First-principles data

- Al₂CoMn (space group Fm3̄m, No. 225), neutral vacancy on the Co sublattice, 32-atom cell, from the pure elements: DFT-r2SCAN formation energy 1.94 eV
- ordered AlAs₀.₅Sb₀.₅(112̄0) slab (space group P3m1, No. 156), 6.3 Å film: DFT-r2SCAN electron affinity 4.41 eV
- I₆Mg₂V (space group C2/m, No. 12): EV93 (remark: doubtful) hole mass (harmonic mean over directions) 3.177 m_e
- GeTi₂(101̄0) slab (space group P6̄2m, No. 189), 6.0 Å film: DFT (LDA) work function 3.76 eV